Calculated properties

Hf4N3S in P63/mmc; r²SCAN; maximum ρλ over the transport axes: 22.2 ×10⁻¹⁶ Ω m²
Ca3Pt2Bi3 in Cmcm, no. 63; r²SCAN+rVV10; maximum ρλ over the transport axes: 54.7 ×10⁻¹⁶ Ω m²
Pd3Au2Sb2 in C2/m; r²SCAN; maximum ρλ over the transport axes: 36.8 ×10⁻¹⁶ Ω m²
Y8SnSb5 in I-4, no. 82; r²SCAN+rVV10; maximum ρλ over the transport axes: 45.5 ×10⁻¹⁶ Ω m²; current spin polarization: 88 %